DFT results

[r²SCAN] TaCo2Ni (R-3m, No. 166): magnitude of m_s(Ta) with SOC = 0.19 Bohr magnetons, magnitude of m_s(Co) with SOC = 0.71 Bohr magnetons, net spin moment μ_S from a spin-orbit calculation = 0.97 μB per formula unit
[r2SCAN+rVV10] RbNa2AcCl6 (R3, No. 146): formation energy = -2.44 eV per atom